When Cr₂Ir₃Pt₃ (Fmmm, No. 69) is calculated with optPBE-vdW, the density of states within about 0.2 eV of the Fermi level is 0.999 states/eV per atom, the spin polarisation near the Fermi level is 51.99 % and the largest spin moment on one atom is 2.272 μB. When KLaZrSnO6 (I-4) is calculated with r2SCAN meta-GGA, the volume is 13.6 Å³ per atom. We ran r2SCAN meta-GGA on Br₃RbYb (Pm3̄m, No. 221) (remark: doubtful) and found that its hole mass (harmonic mean over directions) is 1.349 m_e. We ran vdW-DF-cx on Cd₃Mg₂O₆Zn (P2/m, No. 10) (remark: doubtful: the gap is so narrow that the bands may be inverted) and found that its electron effective mass is 0.18 electron masses. We ran HSE06 hybrid DFT on BaZnSn3 (I4mm) (remark: doubtful: it includes the strain energy of another functional's geometry) and found that its formation energy is -0.38 eV per atom. When Cu9In2Ge (I4/mmm) (I4/mmm order with 56% unlike pairs) is calculated with PET-OMat-S (machine-learned potential), the volume is 13.8 Å³ per atom. When AlB₂InN₄ (I4̄2m, No. 121) is calculated with B1WC, the computed band gap is 4.13 eV. Experiment gives Bi2O3 (P-421c) a = 7.743, c = 5.631 Å (β) and a density of 9.14 g/cm³ (β, tetragonal). We ran HSE06 hybrid DFT on tetragonal β-bismuth(III) oxide and found that its lattice constant a is 7.889 Å, its lattice constant c is 5.666 Å, its density is 8.777 g/cm³, its mean distance to the nearest neighbour is 2.101 Å, its shortest distance from O to its first shell of neighbours is 2.096 Å and its longest distance from O to its first shell of neighbours is 2.368 Å. We ran r2SCAN meta-GGA on Sc2OsAu (P4/mmm) and found that its formation energy is -0.75 eV per atom. When wurtzite aluminum phosphide (under biaxial strain of -1.5% in the (0001) plane) is calculated with DFT-LDA, the volume is 19.7 Å³ per atom. When H₁₆Na₂O₁₂S (P1̄, No. 2) (under biaxial strain of +0.75% in the (001) plane) is calculated with r2SCAN+D3(BJ), the electron effective mass is 0.52 electron masses. When Mo₅TaW₂ (P4/mmm, No. 123) is calculated with DFT-LDA (remark: doubtful: it includes the strain energy of another functional's geometry), the energy relative to the I4/mmm order is -0.859 meV/atom.